Simulation summary

HSE gives a neutral Rh antisite on the Zr site in tetragonal InIrRhZr [I-4m2, #119] (32-atom cell, μi = μi(pure element)) (remark: doubtful: it includes the strain energy of another functional's geometry) a formation energy of 2.89 eV.
HSE gives a neutral Y antisite on the In site in trigonal AuInY [P31m, #157] (supercell size: 27 atoms) a density of states within about 0.4 eV of the Fermi level of 0.348 states/eV per atom.
OFR2 gives a substitutional Ta atom in rhombohedral Bi [R-3m, #166] (1 in every 32 substituted) (remark: doubtful) a density of states within about 0.4 eV of the Fermi level of 0.404 states/eV per atom.
HSE predicts that substitutional W on the Ti site in tetragonal Ga4Nb2Ti [I4/mmm, #139] (1 in every 4 substituted) has a substitution energy of 2.71 eV.
DFT-LDA predicts that the neutral Al self-interstitial in monoclinic Al4O11Y4 [Pm, #6] (supercell size: 38 atoms) (remark: doubtful) has a computed widest gap near the Fermi level of 1.032 eV.
r²SCAN+D3(BJ) gives a two-dimensional crystal of trigonal As2CuSe [P3m1, #156] (1-layer) (remark: doubtful) a work function of 4.37 eV.
DFT-LDA predicts that tetragonal MnSi2 [I4/mmm, #139] has a density of states within about 0.2 eV of the Fermi level of 0.357 states/eV per atom, a mean Fermi velocity of 3.782 10⁵ m/s, a spin polarisation near the Fermi level of 51.92 %, a largest spin moment on one atom of 0.918 μB, a magnetocrystalline anisotropy (positive for an easy axis) of 0.010 meV/atom and a magnetocrystalline anisotropy per volume (positive for an easy axis) of 0.133 MJ/m³.
SOGGA predicts that Pt substituting for Rh in Zr4RhCu3 [R-3m] (1 in 4) (remark: doubtful: it includes the strain energy of another functional's geometry) has a substitution energy of -0.41 eV.
PET-OMat-S (machine-learned potential) predicts that Nb2Fe [I4/mmm] (remark: without LO-TO splitting) has a highest zone-center phonon frequency of 235 cm-1.
HSE predicts that substitutional Hf on the Cu site (site 1 of 2) in kesterite Cu2Se4SnZn (1 in every 10 substituted) (remark: doubtful: it includes the strain energy of another functional's geometry) has a substitution energy of 0.85 eV.
GGA-PBEsol gives substitutional Sb on the Te site (8-fold site) in tetragonal PbTe3Tl4 [I4/mcm, #140] (1 in every 12 substituted) (remark: doubtful) a substitution energy of 1.04 eV.
r²SCAN gives tetragonal AsBBaIr2 [I4mm, #107] a lattice constant a of 3.994 Å and a lattice constant c of 12.17 Å.
r²SCAN predicts that monoclinic AlGa3InP4Sb [Pm, #6] has a density of 4.323 g/cm³, a mean distance to the nearest neighbour of 2.400 Å, a lattice constant a of 6.958 Å, a lattice constant b of 4.019 Å, a lattice constant c of 16.56 Å and a β of the conventional cell of 98.13 °.
r²SCAN+D3(BJ)-ATM predicts that monoclinic O3SrTc [C2/m, #12] (remark: doubtful) has a hole mass (harmonic mean over directions) of 2.279 m_e.
BEEF-vdW predicts that the rhombohedral AuBa2P(11-20) surface [R3m, #160] (11.4 Å slab) has an electron affinity of 2.45 eV.
r²SCAN+SOC gives the trigonal As2Na2Th(10-11) surface [P-3m1, #164] (17.2 Å slab) a computed band gap of 0.35 eV.
r²SCAN predicts that a neutral Au vacancy defect in orthorhombic Ag5AuIn2 [Pbam, #55] (supercell size: 32 atoms) has a density of states within about 0.4 eV of the Fermi level of 0.290 states/eV per atom.
WC gives a neutral Al antisite on the In site (site 2 of 5) in monoclinic Al3In5P7Sb [Pm, #6] (32-atom cell, μi = μi(pure element)) (remark: doubtful: it includes the strain energy of another functional's geometry) a formation energy of -0.80 eV.
DFT-LDA gives substitutional Se on the Te site in hexagonal Te2Y6Zn [P-62m, #189] (1 in every 6 substituted) (remark: doubtful: it includes the strain energy of another functional's geometry) a substitution energy of -0.21 eV.
r²SCAN gives substitutional Cl on the S site in monoclinic S2Sc4Zn [P2_1/m, #11] (1 in every 8 substituted) a lattice constant a of 3.655 Å, a lattice constant b of 12.54 Å, a lattice constant c of 6.254 Å, a mean distance from the doped site to its 6 nearest neighbours of 2.614 Å and a change in volume per atom of 0.019 %.
HSE predicts that hexagonal CaP [P-62m, #189] (remark: doubtful: it includes the strain energy of another functional's geometry) has a formation energy of -1.18 eV/atom.
PET-OMat-S (machine-learned potential) gives substitutional Bi on the Sn site in monoclinic Ni6Se2Sn [Cm, #8] (1 in every 4 substituted) a substitution energy of 1.48 eV.
DFT-LDA predicts that a neutral Ni vacancy defect (11-fold site) in rhombohedral Ni3Sc2Sn2 [R3m, #160] (supercell size: 28 atoms) has a density of states within about 0.4 eV of the Fermi level of 0.669 states/eV per atom.
r²SCAN predicts that rutile IrO2 has a lattice constant a of 4.487 Å and a lattice constant c of 3.162 Å. When it is measured, a = 4.49, c = 3.14 Å (rutile).